First-principles data

DFT-PBEsol predicts that Zr2CTe (P63/mmc) has a mean density of states in a window of roughly ±0.2 eV centred on E_F of 0.237 states/eV per atom.

GFN1-xTB (tight binding) predicts that GeSi11 (P3m1) has a hole effective mass (harmonic mean over directions) of 0.292 m_e, a shear modulus (VRH average) of 45.17 GPa, an isotropic Young's modulus in the Voigt–Reuss–Hill (VRH) scheme of 114.7 GPa, a c11 of 150.0 GPa and a c12 of 53.37 GPa.

DFT (r2SCAN) gives rutile niobium dioxide a mean density of states in a window of roughly ±0.2 eV centred on E_F of 0.462 states/eV per atom.

DFT-PBE gives HoTb2Ni7B2 (P63/mmc) a cell length a of 5.070 Å and a c lattice constant of 14.30 Å.

DFT-PBE predicts that NiAs-type CuSn (uniaxially strained by +1.5% along [0001]) (remark: doubtful) has a strain energy of 1.761 meV atom⁻¹.

EAM (force field) predicts that FePd2Ni3 (P4mm) has a lowest ω_opt(Γ) (< 0 if imaginary) of 84.67 cm-1.

DFT-PBE gives rock-salt magnesium selenide (Fm-3m) a m_e* of 0.29 m_e.

PET-OMat-S (machine-learned potential) gives Ru7Nb4Ta3 (P4mm) (+1.5% equibiaxial strain in (001)) a strain energy of 5.530 meV atom⁻¹ and an average in-plane normal stress (+ tensile, − compressive) of 3.644 GPa.